Computed values

Calculations on CaSnRuO₆ (P3̄1c) (at 600 K) with r²SCAN (remark: metallic, and in good metals electrons carry most of the heat; the lattice part leaves out scattering by electrons, so may be too high) yield a lattice thermal conductivity κ_L of an individual 100 nm crystallite along the a axis of 2.3 W m-1 K-1, a b-axis κ_ph within one 100 nm crystallite of 2.3 W m-1 K-1 and a lattice contribution to the thermal conductivity along c within one grain of size 100 nm of 1.3 W m-1 K-1. Calculations on Zn4MnTe4Se (I-4) (at 300 K) with r2SCAN+rVV10 yield a lattice thermal conductivity κ_L in the a direction of 8.9 W m-1 K-1, a κ_ph ∥ b of 8.9 W m-1 K-1 and a lattice thermal conductivity κ_l in the c direction of 8.5 W m-1 K-1.